Compound  Space group  System  Functional  Remark  Result
hydroxylated m-HfO2(-111) (2.3 terminal OH and 2.3 μ-OH per nm²)  -  band of the bend of OH bonded to two Hf (the 2nd highest in wavenumber of 7 such; one mode per cell) at the reacting site before the step O-H* + O-Hf(OH)3* → (O)2Hf(OH)2* + H2O (earlier: HfCl4 binds at O-H and loses Cl as HCl, then H2O replaces the grafted group's Cl with OH, releasing HCl (three times)), slab model with a cell area of 1.3 nm²  rev-vdW-DF2  not checked against measurements  infrared intensity (per cell, field normal to the surface) 19 km/mol
α-quartz silica  -  S_O–F_i pair, charge 0, spin 1/2, about C1 symmetry, nucleus: Si with 3 O at 1.60 to 1.61 Å and 1 S at 2.09 Å, 2.09 Å from the atom with the most spin  PBEsol on HSE06 geometries  the isotropic part lacks core polarization  isotropic ²⁹Si hyperfine coupling a 25.7 MHz; axial ²⁹Si hyperfine coupling b (A∥ = a + 2b) -0.57 MHz
polar orthorhombic (Pca21) HfO2 with Pr on 6.25% of the cation sites and compensating vacancies on 1.56% of the O sites  -  all stresses relaxed to zero, one SQS model Hf30Pr2O63, homogeneous (not domain-wall) switching with polar and spacer layers swapped  LDA  not checked against measurements  energy of the reversed state relative to the start, with the dopants left in place 26.2 meV per formula unit; spontaneous polarization (half the charge switched along c) 50.4 μC/cm²
tetragonal GaAlSb2  P-4m2, #115  Pb_Ga, ordered alloy  HSE06  not converged with the cell's size; this method missed its lab check on levels  emission width at 300 K (hole capture at charge 0) 0.21 eV
shorted capacitor of polar (Pca21) Hf0.5Zr0.5O2 (001) on Ti-ended TiN(111) and under W(110)  -  8 cation planes thick, ordered alloy, rock-salt TiN and bcc W strained to fit the film, abrupt single-domain model, polarization counted from cubic fluorite, polarized away from the top interface  PBEsol on r2SCAN+rVV10 geometries  the same calculation in HSE06 missed its lab check; the film became distorted at an interface  electron barrier (interface that the polarization points toward) 0.31 eV
one Ta atom on free-standing monolayer 1H-MoSe2 with a vacancy of one Mo and three of its Se neighbours (cut from the upper face)  -  -  RPBE on r2SCAN+rVV10 geometries  not checked against measurements; leaving the opening costs more  barrier to pass through the sheet from its deepest site 1.40 eV
rocksalt lead selenide  Fm-3m, #225  Na_Pb  DD-RSH-CAM  -  distance from the Na atom to its nearest neighbour, Se (charge -1) 3.07 Å; displacement of the Na atom from the lattice site (charge -1) 0.01 Å
w-Al0.67Sc0.33N(0001) capacitor (Mo(110) electrodes, shorted, V = 0)  -  8 cation planes thick, ordered alloy with zigzag chains of the rarer cation, bcc Mo strained to fit the film, abrupt single-domain model, with 1/3 H added for each outermost cation at its top interface, polarized toward the top interface, at the interface that the polarization points away from  r2SCAN+rVV10  not checked against measurements  areal density of contacts from the film's N to the electrode's Mo 19.3 per nm²; shortest length of contacts from the film's N to the electrode's Mo 2.06 Å; mean length of contacts from the film's N to the electrode's Mo 2.33 Å; areal density of contacts from the film's Al to the electrode's Mo 13.3 per nm²; shortest length of contacts from the film's Al to the electrode's Mo 2.66 Å; mean length of contacts from the film's Al to the electrode's Mo 2.92 Å
InP  F-43m  interstitial Cu at the P core of the perfect 60° dislocation, Burgers vector 1/2⟨110⟩, line along ⟨110⟩, glide plane (111), core structure: glide set, with a 5/7 ring and a single period, one defect per 16.7 Å of line  HSE06 on r2SCAN geometries  the same calculation in r2SCAN missed its lab check in Si; includes the potential of a charged line, which depends on the cell  binding energy to the dislocation (positive if they attract, Fermi level 0.81 eV above the valence band) 1.40 eV; binding energy to the dislocation (positive if they attract, Fermi level 1.2 eV above the valence band) 1.40 eV
amorphous In-Ga-Zn oxide (In:Ga:Zn = 1:2:1)  -  O atom (bonded to 2 Ga and 1 Zn; 3.19 Å from the defect) at an O vacancy (charge +2; the missing O was bonded to 1 In and 2 Ga; nearest metals Ga at 2.1 Å, Ga at 2.3 Å, In at 3.2 Å, In at 3.4 Å and Ga at 3.5 Å)  r²SCAN  not checked against measurements; a learned potential made the glass; the structure isn't a minimum in HSE06; includes a lasting rearrangement of the glass; without the cell's charged background, about 0.2 eV higher per unit of positive charge; with the core hole its sign may differ  initial-state O 1s binding-energy shift (relative to its element's mean in the defect-free film) -0.26 eV; initial-state O 1s binding-energy shift (relative to the same atom without the defect) 0.07 eV
gas-phase protonolysis TS for IrCl3 + HCOOH → Ir(HCOO)Cl2 + HCl  -  S = 1 pathway  ωB97X-D3(BJ)  -  magnitude of the imaginary frequency 131 cm-1; total Hirshfeld charge on the first reactant's atoms 0.08 e; net spin population on the first reactant's atoms 1.87
HfZrO4 (HZO)  Pc, #7  Y_Zr–H_i pair, polar orthorhombic phase, Hf and Zr in alternate (001) planes, charge -1, spin 1/2, about C1 symmetry, nucleus: Zr with 7 O at 2.05 to 2.25 Å, 3.53 Å from the atom with the most spin  DD-PBE0 on HSE06 geometries  hardly checked against measurements for such a metal; this charge is never the stable one; the orbital term is left out, and may be large; the isotropic part lacks core polarization  axial ⁹¹Zr hyperfine coupling b (A∥ = a + 2b) 1.04 MHz
the reaction AlF2I* → AlF2* + I* on Al-terminated Ni2Al3(10-11)  -  -  RPBE//rev-vdW-DF2  this method puts whole depositions too far uphill  reaction energy (each species adsorbed separately) -0.05 eV
migration of C interstitials along the (131) twin boundary in TiSi2 with the C54 structure  -  in the a<b<c setting  RPBE  not checked against measurements  migration barrier (along [10-1]) 1.97 eV; migration barrier (in the plane, perpendicular to [10-1]) 2.19 eV; migration barrier in the easiest direction minus the bulk's 1.13 eV; migration barrier in the easiest direction minus the bulk's, plus the segregation energy -0.13 eV
non-crystalline In-Zn oxide of metal composition In:Zn = 5:1  -  O atom (bonded to 4 In; 2.93 Å from the defect) at interstitial H (charge -1; as a hydroxyl; nearest metals Zn at 2.5 Å, In at 2.6 Å, In at 2.9 Å, In at 2.9 Å and In at 3.0 Å)  r²SCAN  not checked against measurements; a learned potential made the glass; it may ionize in a larger cell; metals trap two of the electrons, and in HSE06 such forms are almost never as stable as charge +1; without the cell's charged background, about 0.2 eV higher per unit of positive charge; with the core hole its sign may differ  initial-state O 1s binding-energy shift (relative to its element's mean in the defect-free film) 0.44 eV; initial-state O 1s binding-energy shift (relative to the same atom without the defect) -0.05 eV
a-AlF3  -  ligand transfer F* + Zn(C2H5)2 → C2H5* + ZnF(C2H5), which hands C2H5 to a top Al atom (originally bonded to 5 F), in-plane supercell area: 1.39 nm2  HSE06-D3(BJ)//r2SCAN+rVV10  not checked against measurements; one site of one small amorphous model  adsorption energy before reaction (negative if bound) -0.97 eV; reaction energy (from the separated reactants to the separated products) 0.64 eV; reaction energy (from the separated reactants to the adsorbed products, before desorption) 0.01 eV; desorption energy of the gaseous product 0.63 eV